compound & space group & functional & result \\
\hline
CsAu₂As & Cmcm & r2SCAN+rVV10 & m*_h,a 0.42 m_e; hole effective mass along the c axis 0.49 m_e; effective mass of holes in the b direction 9.6 m_e \\
CuCoCr₄S₈ & F4̄3m & r²SCAN & Bader volume averaged over Cu sites 13.5 Å³; Bader volume averaged over Co sites 12.7 Å³; Bader volume averaged over Cr sites 9.5 Å³; Bader volume averaged over S sites 21.9 Å³ \\
Y₂Ni₂Ga & Cmmm & r²SCAN & stiffness coefficient c11 127 GPa; stiffness coefficient c12 73.8 GPa; stiffness coefficient c13 77.0 GPa; stiffness coefficient c22 146 GPa; stiffness coefficient c23 58.9 GPa; stiffness coefficient c33 121 GPa \\
C₄H₇BrINS₂ & Cc & HSE & theoretical E_gap 3.4 eV \\
LiRh2Ge & Fm-3m & r²SCAN & stiffness coefficient c11 326 GPa; stiffness coefficient c12 119 GPa; stiffness coefficient c44 99.2 GPa \\
Sr2Pd3Cu & P63/mmc & r²SCAN & Bader volume averaged over Sr sites 17.9 Å³; Bader volume averaged over Pd sites 22.4 Å³; Bader volume averaged over Cu sites 16.8 Å³ \\
Y₂FeNiC & P4/mmm & r²SCAN & wavelength of the reflectance dip 410 nm; reflectivity at the bottom of the spectral dip 40 % \\
RaTe2 & I4/mcm & r2SCAN+rVV10 shifted to the HSE06 gap & theoretical energy difference ΔE (absorption onset minus band gap) 0.74 eV; photon energy at which the direct absorption coefficient reaches 10 μm⁻¹ 2.37 eV; direct absorption coefficient at 589 nm 1.6 per μm; ideal PCE at 0.5 μm absorber thickness (direct transitions only) 12.5 % \\
Sr₃Cu₉Ga₂ & Immm & r²SCAN & real dielectric function ε_1(633 nm) -8.3; ε″(633 nm) 10 \\
CsK₂TiBr₆ & P1 & r2SCAN+U+rVV10 shifted to the HSE06 gap & long-wavelength limit of the optical refractive index n_∞ 1.71; high-frequency dielectric constant 2.94; 589 nm refractive index 1.76; Δn(λ → ∞) 0.019; birefringence (λ = 589 nm) 0.023; photon energy at which the direct absorption coefficient reaches 1 μm⁻¹ 3.81 eV \\
Ta3Mo & P4/nmm & r²SCAN & unscreened Drude plasma energy 6.96 eV; minimum Drude plasma frequency over polarization directions 5.59 eV; lowest plasmon frequency 14.45 eV; opaque-surface solar absorptance α_sol 35 %; visible light transmittance of a 10 nm film 23 %; spectral width of the indefinite-permittivity range 0.00 eV \\
YRu2Ge2 & I4/mmm & r²SCAN & partial DOS of Y 4d states at E_F per eV and Y atom 0.49; partial DOS of Ru 4d states at E_F per eV and Ru atom 0.57; partial DOS of Ge 4s states at E_F per eV and Ge atom 0.030; partial DOS of Ge 4p states at E_F per eV and Ge atom 0.16 \\
K2Cu(SeO3)2 & C2/m & r2SCAN+U & mean net atomic charge of K from Bader analysis 0.87 e; mean net atomic charge of Cu from Bader analysis 1.24 e; mean net atomic charge of Se from Bader analysis 1.98 e; mean net atomic charge of O from Bader analysis -1.16 e \\
La3Sb & Pm-3m & r2SCAN+rVV10 & nearest-neighbour spacing d(La–La) 3.52 Å; NN La–Sb separation 3.52 Å \\
TlCu2ZrF8 & C2/m & r2SCAN+U & NN Cu–F separation 1.95 Å; NN Zr–F separation 2.01 Å; NN Tl–F separation 2.80 Å \\
PbAc₂NiO₆ & C2/m & r2SCAN+U & Néel temperature 35 K; MFA critical temperature T_c 60 K; asymptotic Curie temperature -109 K; spin wave (SW) bandwidth W_SW 24 meV; maximum magnon propagation speed 15 km s⁻¹; lowest magnon propagation speed 5.0 km s⁻¹ \\
SrCuIn₅ & P4/mmm & r²SCAN & imaginary part of the interband dielectric function at 0.5 eV 84; imaginary part of the interband dielectric function at 0.75 eV 63; imaginary part of the interband dielectric function at 1 eV 44; imaginary part of the interband dielectric function at 1.25 eV 37; imaginary part of the interband dielectric function at 1.5 eV 35; imaginary part of the interband dielectric function at 2 eV 19 \\
AlAs3S5Cl4 & P21/m & r2SCAN+rVV10 & volume 26 Å3/atom \\
VCuSi & Pnma & r²SCAN & mean net atomic charge of V from Bader analysis 1.01 e; mean net atomic charge of Cu from Bader analysis -0.41 e; mean net atomic charge of Si from Bader analysis -0.60 e \\
ScTi₂Ir₉ & P4/mmm & r²SCAN & G-modulus 159 GPa; Young modulus 405 GPa; transverse contraction ratio 0.27; mass density 17.8 g/cm^3; bulk modulus (K) 298 GPa; universal anisotropy 0.82 \\
C₁₆H₁₄Cl₂N₂O₂ & P2₁/c & r2SCAN+rVV10 & volume 10 Å3/atom \\
Sc₃MgGa₂ & P4/mmm & r²SCAN & NN Sc–Ga separation 2.88 Å; NN Sc–Mg separation 3.06 Å \\
SrCaAu4Sn2 & R-3m & r²SCAN & electric field gradient V_zz at Sr -0.12 ×10²¹ V/m²; Sr-site field-gradient asymmetry parameter 0.00; Sr quadrupolar coupling constant C_Q (absolute value) 0.859 MHz; highest ν_NQR(Sr) 0.143 MHz; electric field gradient V_zz at Ca 0.16 ×10²¹ V/m²; Ca-site field-gradient asymmetry parameter 0.00 \\
Ca₆IrTe₂ & P6̄2m & r2SCAN+rVV10 & spectral width of the indefinite-permittivity range 0.05 eV; mean imaginary dielectric constant ε₂ due to interband transitions at wavelengths of 800 to 2500 nm 21 \\